Computed values

Calculations on Zn substituting for Zr (Zn_Zr) in monoclinic ZrO2 in P21/c (charge -1, spin 1/2, about C1 symmetry, nucleus: Zr with 7 O at 2.02 to 2.33 Å, 4.67 Å from the atom with the most spin) with HSE (remark: this charge is never the stable one) yield a quadrupole coupling eQVzz/h of ⁹¹Zr of -24.3 MHz, a field-gradient asymmetry η of 0.19, a net spin on the atom (in its Voronoi cell) of 0.002 electrons, a net s spin on the atom (in its PAW sphere) of 0.001 electrons, a net p spin on the atom (in its PAW sphere) of 0.001 electrons and a net d spin on the atom (in its PAW sphere) of 0.001 electrons.